| Formula | Space group | Case | Functional | Remark | Result | measured |
|---|---|---|---|---|---|---|
| half-Heusler TiPtGe | - | - | AM05 | - | volume 17.4 Å³/atom | - |
| cubic Bi4 Co3 Lu3 | I4̄3d | - | PBE | - | energy of formation -0.29 eV/atom | - |
| monoclinic ordered Ta₀.₇₅Nb₀.₂₅N | C2/m | - | PBE | - | density of states within about 0.4 eV of the Fermi level 0.165 states/eV per atom | - |
| tetragonal Be12 Cr1 | I4/mmm | - | PBEsol | - | density of states within about 0.4 eV of the Fermi level 0.216 states/eV per atom; spin polarisation near the Fermi level -2.51 %; largest spin moment on one atom 1.581 μB | - |
| trigonal Bi1 Sb1 Te2 | P3m1 | +1.2% uniaxial strain along [1-100] | PBE+D3(BJ) | - | volume 33.1 Å³/atom | - |
| tetragonal Al1 Bi1 O6 Sr2 | P4/mmm | - | LAK | - | calculated band gap 0.00 eV | - |
| trigonal Bi1 La1 O6 Sc2 | P3m1 | at 2.5 GPa | LDA | - | calculated smallest direct gap 1.970 eV | - |
| cubic Cd1 Lu4 Ni1 | F4̄3m | - | BLYP | - | calculated band gap 0.00 eV | - |
| tetragonal ordered BaHf₀.₅Zr₀.₅O₃ | P4/mmm | - | GLLB-SC | doubtful: the result may have an error that comes from the set-up or the analysis | mean electron mass 0.58 m_e | - |
| tetragonal H5 Zr4 | P4̄2m | - | LDA | - | volume 11.3 Å³/atom | - |
| rhombohedral In2 O3 | R3̄ | +5.4% shear strain between [0001] and [11-20] | HSE06@PBE | - | calculated band gap 2.59 eV | In2 O3 (Ia-3): optical gap 3.75 eV (undoped) |
| monoclinic Co2 Ni1 Pt1 Si4 | Pm | - | PET-OMat-S (machine-learned potential) | - | bulk modulus 179 GPa | - |
| orthorhombic O4 Ta1 W1 | Cmmm | - | LDA | - | density of states within about 0.2 eV of the Fermi level 0.460 states/eV per atom | - |
| tetragonal Co1 In2 Ni1 | P4/mmm | - | MACE-MPA-0 (machine-learned potential) | - | bulk modulus 122 GPa | - |
| rhombohedral Cl6 Ni1 Sn1 | R3 | on the lattice of NiSnBr6 | rev-vdW-DF2 | - | net moment 0.25 μB/atom | - |
| monoclinic Ga2 Li1 Zn1 | P2/m | on the lattice of LiCdGa2 | r2SCAN | - | density of states within about 0.4 eV of the Fermi level 0.327 states/eV per atom | - |
| Bi2Se | P-3m1 | - | PBEsol+D3(BJ) | - | density of states within about 0.4 eV of the Fermi level 0.489 states/eV per atom | - |
| InScN2 | P3m1 | at 9 GPa | HSE06 | - | calculated band gap 1.52 eV | - |
| trigonal Au3 Cs1 O2 | P3̄m1 | - | PBE | - | volume 28.9 Å³/atom | - |
| rhombohedral In2 S3 | R3̄m | -1% uniaxial strain along [1-100] | PET-OMat-S+D3(BJ) (machine-learned potential) | - | energy relative to the unstrained cell 0.652 meV/atom; uniaxial stress, positive in tension -0.952 GPa | - |
| hexagonal ordered W₀.₅Mo₀.₅O₂ | P6̄m2 | -1% biaxial strain in the (0001) plane | MS2 | - | hole mass (harmonic mean over directions) 0.532 m_e | - |
| tetragonal Ba1 Hf2 O6 Pb1 | P4/mmm | - | PBE | doubtful: it includes the strain energy of another functional's geometry | energy of formation -3.01 eV/atom | - |
| dwornikite (H₂NiSO₅) | - | - | PBE | - | calculated band gap 1.34 eV | - |
| KTiHf2O6 | Amm2 | - | SCAN | doubtful: it includes the strain energy of another functional's geometry | energy of formation -3.22 eV/atom | - |